Computed values

Fe6Co3Ni in Amm2; DFT-LDA (remark: doubtful: it includes the strain energy of another functional's geometry); energy of mixing from Fe3Co2 and Fe3Ni2 in the Fmmm structure: 23.95 meV/atom